Simulation summary

tetragonal MgF2(110)/hexagonal BN(0001) heterointerface | r2SCAN+rVV10 with HSE06 band edges | valence band discontinuity ΔE_v (positive if higher in MgF2) -4.90 eV | conduction band discontinuity ΔE_c (positive if higher in MgF2) -0.79 eV
Si(100)/Be interface | r2SCAN | interfacial energy per unit area (γ_int) 1.56 J/m2
chalcopyrite MgGeAs2(110)/tetragonal AlGaAs2(100) [zincblende (110)] heterointerface | r2SCAN+rVV10 (remark: not checked against measurements) | valence band discontinuity ΔE_v (positive if higher in MgGeAs2) -0.07 eV | conduction band discontinuity ΔE_c (positive if higher in MgGeAs2) -0.23 eV
cubic BaF2(111)/ML WS2 interface | r2SCAN+rVV10 (remark: this method missed its lab check) | clamped-ion relative permittivity of the film in the thickness direction 2.30
I4/mcm Fe2B(101) on P-3m1 CaCd2P2(10-11) | r2SCAN+rVV10 | shortest interatomic distance across the interface 2.04 Å | dipole potential step across the interface 0.64 eV
orthorhombic YSi(111)/tetragonal HgCdTe2(100) [zincblende (110)] interface | r2SCAN+rVV10 | shortest interatomic distance across the interface 2.49 Å | dipole potential step across the interface -0.66 eV
F-43m LiAlGe(110) on Pnma LaYO3(100) | r2SCAN+rVV10 with HSE06 band edges | valence band discontinuity ΔE_v (positive if higher in LiAlGe) 4.03 eV | conduction band discontinuity ΔE_c (positive if higher in LiAlGe) -2.00 eV
anti-ThCr2Si2-type La2BiO2(101)/monoclinic ZrO2(110) interface | r2SCAN+rVV10 (remark: this method failed a lab check: work of separation) | work of separation W_sep 1.50 J/m2